First-principles data

| Compound | Symmetry | System | Theory | Result | observed |
|---|---|---|---|---|---|
| AlBP2 | P-4m2 | -1.5% biaxial strain in the (110) plane | DFT-PBEsol | calculated smallest valence-to-conduction band gap at the same k-point 0.428 eV | - |
| TaW2Cu intermetallic | F-43m, no. 216 | - | PBE+SOC | E_form 0.3 eV atom⁻¹ | - |
| osmium(IV) oxide (OsO2) | P42/mnm, no. 136 | +3% biaxial strain in the (001) plane | revPBE | density of states within about 0.2 eV of the Fermi energy 0.679 states/eV per atom | - |
| purple gold (AuAl2) | - | - | DFT-r2SCAN | bulk resistivity at room temperature 6 μΩ·cm | resistivity = 7.9 μΩ cm (face-centred cubic) |
| elemental gallium (Ga) | Cmce, no. 64 | +5.4% shear strain between [010] and [001] | SevenNet-l3i5 (machine-learned potential) | strain energy per atom 2.023 meV atom⁻¹; τ_shear 0.577 GPa | - |
| PbGeO4 | I41md, no. 109 | - | DFT-PBEsol | E_form -1.3 eV atom⁻¹ | - |
| delafossite copper indium oxide | R-3m, no. 166 | at 6 GPa | DFT-PBEsol | volume strain ε_V -4.422 % | - |
| Cu2SiO3 | Cmc21, no. 36 | - | DFT-PBEsol | E_form -1.5 eV atom⁻¹ | - |